First-principles data

Within r²SCAN+rVV10, cubic ZrO2(110) on α-W(110) (remark: it rests on a soft mode; this method missed its lab check) is found to have an out-of-plane static dielectric constant of the film of 37.4. hexagonal Co(0001) on orthorhombic AlTaO4(010) was studied in r²SCAN+rVV10 (remark: this method failed a lab check: work of separation), where its work of separation per unit area equals 1.37 J/m². Within r²SCAN with HSE06 band edges, Al3Re/HfSiO4 (remark: a learned potential made the glass; doubtful) is found to have a hole Schottky barrier of 4.742 eV. Rh3Ir/ZrO2 was studied in r2SCAN meta-GGA (remark: a learned potential made the glass), where its vacuum work function of the separated metal slab equals 4.784 eV and its unrelaxed W_sep equals 1.774 J/m².